[r2SCAN+rVV10] hydrogenated amorphous carbon (a-C:H) with 36% H (modelled as C96H54), reaction C=C + NH3 → C(NH2)-CH of one molecule with one C=C bond, at one 1.34 Å bond picked as typical, with the attacked C bonded to 1 H and 2 C, and the double bond's other C to 3 C at angles of 117° and 126° to the bond, in the product (remark: the glass is a bond-switching model): distance from the attacked C to the double bond's other C = 1.53 Å, C–N distance (attacked atom to the molecule's N) = 1.43 angstrom, interatomic distance between the reacting molecule's N and the migrating H = 3.26 angstrom, distance from the double bond's other C to the transferred H = 1.08 Å